{"formula": "Si2N2O", "sg": "Cmc21", "case": "Ni-on-Si substitution (NiSi), ground-state configuration in each charge state", "xc": "HSE06", "remark": "the spin is unsure; the supercell may bias an open shell's anisotropy; not checked against measurements", "change in formation energy at a hydrostatic volume change of -1.5% (charge 0) [meV]": 87, "change in formation energy at a hydrostatic volume change of +1.5% (charge 0) [meV]": -100, "change in formation energy at -2% biaxial strain in the (001) plane (charge 0) [meV]": 172, "change in formation energy at +2% biaxial strain in the (001) plane (charge 0) [meV]": -289, "change in formation energy at -1% strain under uniaxial stress along [100] (charge 0) [meV]": 58, "change in formation energy at +1% strain under uniaxial stress along [100] (charge 0) [meV]": -68}
{"formula": "a 2-atom Cu cluster on Si(110), with one H on each top Si atom", "case": "lowest form found, unreacted with the surface", "xc": "rev-vdW-DF2", "remark": "the same calculation in r2SCAN+rVV10 missed its lab check; rests on an intact structure that is metastable against reacting with the surface", "binding energy per atom against isolated adatoms (positive if bound) [eV]": 0.43, "energy to detach one atom as an isolated adatom [eV]": 0.85, "energy per atom relative to the bulk metal [eV]": 1.83, "binding energy per atom against free atoms (positive if bound) [eV]": 1.77}
{"formula": "(0001)-oriented β-Si3N4 with 6.0 NH2 and 6.0 NH surface species per nm²", "case": "band of the antisymmetric Si-N stretch of NH bonded to two Si (one mode per cell) at the reacting site before the step N-H* + Hf(NEtMe)4 → N-Hf(NEtMe)3* + HNEtMe, 1.5 nm² per periodic cell", "xc": "r2SCAN+rVV10", "remark": "less sure, as it couples to atoms that were held", "share of the named motion in the band [%]": 62}
{"formula": "amorphous SiO2 surface carrying 4.1 × 10¹⁴ OH/cm²", "case": "band of the bend of OH bonded to Si (mixed with the Si-O stretch of OH bonded to Si; motion of the slab's own bonds; one mode per cell) at the reacting site after the step O-H* + Si(nPr)Cl3 → O-Si(nPr)Cl2* + HCl, 1.5 nm² per periodic cell", "xc": "r2SCAN+rVV10", "remark": "one small patch, and a learned potential made the glass; the product may have lower forms", "share of the named motion in the band [%]": 42}
{"formula": "CH3CH2CH2 on the Si/Ti-terminated C54 TiSi2(131) surface (a < b < c setting)", "xc": "RPBE//rev-vdW-DF2", "remark": "the same calculation in rev-vdW-DF2 missed its lab check", "formation energy (against CH4(g) and H2(g)) [eV]": 2.20}
{"formula": "gas-phase dissociation MgHEt⁺ → MgH⁺ + C2H5", "xc": "ωB97M-V//ωB97X-D3(BJ)", "remark": "not checked against measurements", "dissociation energy at 0 K [eV]": 1.32}
{"formula": "non-crystalline HfO2 carrying 6.7 OH per nm² of surface", "case": "C atom (in C4H10Al; bonded to 3 H and C; one of 2 alike) of the adsorbed product of the step O-H* + AlEt3 → O-AlEt2* + C2H6, θ = 0.84 nm⁻²", "xc": "r2SCAN ΔSCF on r2SCAN+rVV10 geometries", "remark": "its lab check passed, but had no case like this; one small patch, and a learned potential made the glass; the product may have lower forms", "core-level C 1s binding energy (from the vacuum level of the adsorbate-free surface, calibrated to one measured line) [eV]": 288.87}
{"formula": "amorphous InGaZnO4", "case": "In atom (with a share of the trapped electrons; neighbours O at 2.14, 2.22, 2.24, 2.41 and 2.47 Å; nearest metal Zn at 2.61 Å; 2.01 Å from the defect) at an O vacancy holding one H (charge -1; as H on metal; the missing O was bonded to 3 In and 1 Zn; nearest metals Zn at 1.7 Å, In at 2.0 Å, In at 2.3 Å, In at 2.3 Å and Zn at 3.0 Å)", "xc": "HSE06 on r2SCAN geometries", "remark": "such values missed their lab check, which had only other elements; a learned potential made the glass; it may ionize in a larger cell; metals trap two of the electrons, and in HSE06 such forms are almost never as stable as charge +1; the sign means little, as η is near 1", "quadrupole coupling C_Q of ¹¹⁵In [MHz]": 212, "field-gradient asymmetry η": 0.99}
{"formula": "Zn(C2H5)(hexafluoroacetylacetonato) on the (0001) surface of ruthenium", "case": "hfac: hexafluoroacetylacetonate", "xc": "r2SCAN+rVV10//rev-vdW-DF2", "remark": "the same calculation in rev-vdW-DF2 missed its lab check", "adsorption energy (negative if bound) [eV]": -3.69, "formation energy (against Zn(s), CH4(g), H2O(g), HF(g) and H2(g)) [eV]": 8.59}
{"formula": "gaseous Mo(NtBu)(OH)2", "case": "name: (tert-butylimido)dihydroxomolybdenum", "xc": "r2SCAN-D4//ωB97X-D3(BJ)", "remark": "a ground state's spin is unsure", "electronic energy of the triplet relative to the singlet [eV]": -0.03}
{"formula": "aqueous conversion of [MoO2(C2H4NO2)(OH)(H2O)] (distorted octahedral, singlet, ligand bound by 1 amine N and 1 carboxyl O) to [MoO3(C2H5NO2)] (tetrahedral, singlet, ligand bound by 1 carboxyl O, protonated at amine N)", "case": "balanced by liquid water; ligand, in any protonation state: glycinate", "xc": "PBE0-D3(BJ)/SMD//B3LYP-D4 with no outer waters", "remark": "not checked against measurements", "standard Gibbs energy change at 25 °C [kJ/mol]": -3.0}
{"formula": "hydrogen-terminated germanium (111) with one Ge-H bond per top-layer atom", "case": "etch step (*Ge)3GeH + HF(g) + HF(g) → (*Ge)3GeF + HF(g) + H2(g) (HF replacing H, with a second HF as the proton's relay), A_cell = 1.25 nm²", "xc": "HSE06-D3(BJ)//r2SCAN+rVV10", "remark": "not checked against measurements", "co-adsorption energy of both molecules before reaction (negative if bound) [eV]": -0.48, "reaction energy (from the separated reactants to the separated products) [eV]": -0.23, "reaction energy (from the separated reactants to the adsorbed products, before desorption) [eV]": -0.70, "desorption energy of both gaseous products [eV]": 0.47}
{"formula": "wurtzite GaN", "sg": "P63mc", "case": "K-on-Ga substitution (KGa), spin state with total moment 1 μB for defect charge +1 and 2 μB for defect charge 0", "xc": "DD-r2SCAN", "remark": "the spin is unsure; may be a broken-symmetry spin state", "mass-weighted displacement ΔQ between the charge states (+1/0) [amu^½ Å]": 2.05, "largest displacement of an atom between the charge states (+1/0) [Å]": 0.15}
{"formula": "elementary step MoO2Br2* → MoO2Br* + Br* on B-covered Mo(110) with 23.2 preadsorbed B atoms per nm²", "case": "slab cell with a surface area of 1.12 nm²", "xc": "RPBE//rev-vdW-DF2", "remark": "the reactant is unbound in this method, so this means little", "activation barrier from the adsorbed reactant [eV]": 0.45}
{"formula": "AlCl3⁻ + H2O⁺ ion-pair channel of gas-phase AlCl3(OH2) under electron impact", "xc": "CCSD(T)//ωB97X-D3(BJ)", "remark": "not checked against measurements", "thermochemical threshold energy at 0 K [eV]": 12.33}
{"formula": "gas-phase H2 activation by PtCl2(CO)2 through oxidative addition to yield PtH2Cl2(CO)2", "xc": "r2SCAN-D4//ωB97X-D3(BJ)", "remark": "the same calculation in ωB97M-V missed its lab check on activation energies", "activation enthalpy at 298 K (from separated reactants, singlet path) [kJ/mol]": 142.4}
{"formula": "C_P in free-standing monolayer phosphorene", "xc": "dielectric-dependent range-separated hybrid r2SCAN", "remark": "depends on the cell's size; such values missed their lab check", "transition level above valence band (+1/0) [eV]": 0.10, "transition level below conduction band (+1/0) [eV]": 2.05, "transition level relative to the vacuum level (+1/0) [eV]": -5.65}
{"formula": "CH3CH(CH2)NC(CH2)NC(CH3)CH3(ads) → CH3CH(CH2)NC(CH2)N(ads) + CH3CCH3(ads) on mixed-terminated (Ni/Si) NiSi(111)", "xc": "r2SCAN+rVV10//rev-vdW-DF2", "remark": "the same calculation in rev-vdW-DF2 missed its lab check; the surface itself rearranges", "activation barrier from the adsorbed reactant [eV]": 1.08}
{"formula": "argutite (GeO2)", "case": "Al-on-Ge substitution (AlGe), direction-averaged, q = -1, n_def = 1e20 cm⁻³, carrier-phonon scattering not included", "xc": "PBEsol (partly with r2SCAN force constants) + T-matrix and Boltzmann transport", "remark": "the same calculation in r2SCAN missed its lab check on dopants that give free carriers; the defect's scattering is probably a little low", "reduction of the lattice thermal conductivity at 300 K [%]": 7.3, "added thermal resistivity at 300 K [m K/kW]": 1.8}
{"formula": "non-crystalline In–Ga–Zn oxide with [In]:[Ga]:[Zn] = 4:2:3", "case": "Ga atom (neighbours O at 1.84, 1.86 and 1.88 Å; H at 1.72 and 1.91 Å; nearest metal In at 3.02 Å; 1.72 Å from the defect) at an O vacancy holding two H (charge 0; as two H on metals; the missing O was bonded to 2 In and 2 Ga; nearest metals Ga at 1.7 Å, Ga at 2.2 Å, In at 2.4 Å, In at 2.4 Å and Zn at 3.6 Å)", "xc": "LAK on r2SCAN geometries", "remark": "such values missed their lab check; a learned potential made the glass", "quadrupole coupling C_Q of ⁷¹Ga [MHz]": 23.6, "field-gradient asymmetry η": 0.52}
{"formula": "splitting of CH3CH(CH3)NC(CH3)(O)NCH(CH3)CH3* into co-products CH3CH(CH3)NC(CH3)O* and CH3CH(CH3)N* on the (111) face of copper", "xc": "r2SCAN+rVV10//rev-vdW-DF2", "remark": "not checked against measurements", "reaction energy (each species adsorbed separately) [eV]": -2.03}
{"formula": "surface step CHCHCHCHCCHC* + O* → CCHCHCHCCHC* + OH* on the (111) face of nickel", "xc": "rev-vdW-DF2", "remark": "not checked against measurements", "reaction energy (each species adsorbed separately) [eV]": 0.13}
{"formula": "non-crystalline In–Ga–Zn oxide with [In]:[Ga]:[Zn] = 2:1:1", "case": "O atom (bonded to 2 In and 1 Ga; to 2 In and 2 Ga without the defect; 3.48 Å from the defect) at interstitial H (charge +1; as a hydroxyl; nearest metals In at 2.7 Å, In at 2.7 Å, In at 2.8 Å, In at 3.2 Å and Ga at 3.4 Å)", "xc": "LAK on r2SCAN geometries", "remark": "such values missed their lab check; a learned potential made the glass; the sign means little, as η is near 1", "quadrupole coupling C_Q of ¹⁷O [MHz]": -3.82}
{"formula": "clean TiN(100) versus amorphous SiO2 with a surface OH density of 4.1 per nm²", "case": "initial uptake of tricarbonyl(trimethylenemethane)ruthenium after the inhibitor HCOOH (100 Pa; a layer with a one-molecule gap in each cell wherever it stays), precursor pressure of 10 Pa", "xc": "transition-state theory on r2SCAN+rVV10 (no better than guessing on published processes)", "remark": "this method missed its lab check on sticking probabilities; first steps on ideal surfaces, not a film's selectivity; one patch of a glass that a learned potential made; the limits are for a further step that takes 1 s or no time; the reference surface relaxed to a lower form; the slab has a lower form; this approach missed its lab check on selectivity; uptake on SiO2 is rough; uptake on TiN(100) may be too low", "lower limit of log10 of the uptake rate on TiN(100) over that on SiO2 (150 °C)": -3.3, "lower limit of log10 of the uptake rate on TiN(100) over that on SiO2 (250 °C)": -3.0, "lower limit of log10 of the uptake rate on TiN(100) over that on SiO2 (350 °C)": -2.6, "upper limit of log10 of the uptake rate on TiN(100) over that on SiO2 (150 °C)": 6.2, "upper limit of log10 of the uptake rate on TiN(100) over that on SiO2 (250 °C)": 7.0, "upper limit of log10 of the uptake rate on TiN(100) over that on SiO2 (350 °C)": 5.8}
{"formula": "non-crystalline In–Ga–Zn oxide with [In]:[Ga]:[Zn] = 2:1:2", "case": "Zn atom (neighbours O at 1.94, 2.06 and 2.12 Å; H at 1.54 Å; nearest metal Zn at 2.95 Å; 1.54 Å from the defect) at interstitial H (charge -1; as H on metal; nearest metals Zn at 1.5 Å, Zn at 1.9 Å, Zn at 2.3 Å, In at 2.7 Å and Zn at 3.3 Å)", "xc": "LAK on r2SCAN geometries", "remark": "such values missed their lab check; a learned potential made the glass; usually not the lowest form at this charge; includes a lasting rearrangement of the glass", "quadrupole coupling C_Q of ⁶⁷Zn [MHz]": -38.1, "field-gradient asymmetry η": 0.55}
{"formula": "Al(CH3)2 on the Al/Sc-terminated (111) surface of Al3Sc", "xc": "rev-vdW-DF2", "net Bader charge on the adsorbate [e]": -0.02, "work function change on adsorption (one adsorbate per 1.16 nm²) [eV]": -0.13, "highest harmonic wavenumber of the adsorbate [cm-1]": 3017}
{"formula": "zinc-blende GeSi", "sg": "F-43m", "case": "Pb on Si's site, ordered model, neutral, 1e20 defects/cm³", "xc": "PBEsol (partly with r2SCAN force constants) + T-matrix and Boltzmann transport", "remark": "the same calculation in r2SCAN missed its lab check; the real, disordered material conducts heat much less well", "mean phonon-defect scattering rate from the force-constant change alone (0.5 THz) [ns⁻¹]": 0.0035, "mean phonon-defect scattering rate from the force-constant change alone (1 THz) [ns⁻¹]": 0.062, "mean phonon-defect scattering rate from the force-constant change alone (1.5 THz) [ns⁻¹]": 0.50, "mean phonon-defect scattering rate from the force-constant change alone (2 THz) [ns⁻¹]": 16, "mean phonon-defect scattering rate from the force-constant change alone (3 THz) [ns⁻¹]": 42, "mean phonon-defect scattering rate from the force-constant change alone (4 THz) [ns⁻¹]": 33}
{"formula": "CF3CHO* → CF3CO* + H* on Ir(211)", "xc": "harmonic transition-state theory on rev-vdW-DF2", "remark": "this method missed its lab check on barriers", "log10 of the forward rate constant in s⁻¹ (200 °C)": 11.4, "log10 of the forward rate constant in s⁻¹ (300 °C)": 11.7, "log10 of the forward rate constant in s⁻¹ (400 °C)": 11.9, "log10 of the backward rate constant in s⁻¹ (300 °C, per site at unit coverages)": 5.7, "log10 of the reaction probability per collision from the gas (300 °C)": 0.0}
{"formula": "non-crystalline In–Ga–Zn oxide with [In]:[Ga]:[Zn] = 1:1:4", "case": "O atom (neighbours Ga at 1.84 Å (which has 4 O), Zn at 1.92 Å (5 O), Zn at 1.95 Å (4 O)), defect-free quenched configuration #3, spectral broadening 1 eV, measured ZnO peak used as the energy calibration standard", "xc": "LAK with a full core hole on r2SCAN geometries", "remark": "such values missed their lab check; a learned potential made the glass", "onset of the O K-edge absorption (where the cross-section reaches 0.25 Mb) [eV]": 531.86, "centroid of the O K-edge absorption (over 528 to 548 eV) [eV]": 538.74, "peak energy of the O K-edge absorption (1st of 3 peaks) [eV]": 534.5, "peak energy of the O K-edge absorption (2nd of 3 peaks) [eV]": 537.4, "peak energy of the O K-edge absorption (3rd of 3 peaks) [eV]": 545.2}
{"formula": "4H-SiC", "sg": "P63mc", "case": "B–C defect pair (B_C–C_i), 4H polytype, charge 0, spin 1/2, on the quasi-cubic site of C, about Cs symmetry, nucleus: Si with 4 C at 1.91 to 1.94 Å, 2.49 Å from the atom with the most spin", "xc": "HSE06", "remark": "this charge is never the stable one", "net spin on the atom (in its Voronoi cell) [electrons]": 0.033, "net s spin on the atom (in its PAW sphere) [electrons]": -0.001, "net p spin on the atom (in its PAW sphere) [electrons]": 0.004, "net d spin on the atom (in its PAW sphere) [electrons]": 0.009}
{"formula": "polar o-ZrO2 with 3.12% of the cations replaced by Mg and 1.56% of the O sites left vacant as compensation", "case": "(001)-oriented film, ε = -2% (biaxial), one Zr31MgO63 special quasirandom structure, monodomain, x1 along the long cell axis, x3 along P referenced to fluorite", "xc": "LDA", "remark": "not checked against measurements; functionals disagree widely", "piezoelectric constant d33,f of a clamped film (along its normal) [pm/V]": -2.30}
{"formula": "gas-phase DEA reaction e⁻ + RhCl → Rh⁻ + Cl", "xc": "ωB97M-V//ωB97X-D3(BJ)", "remark": "not checked against measurements; unsure, as CCSD(T) disagrees; an atom's spin-orbit lowering may be too small", "thermochemical threshold energy at 0 K [eV]": 2.73}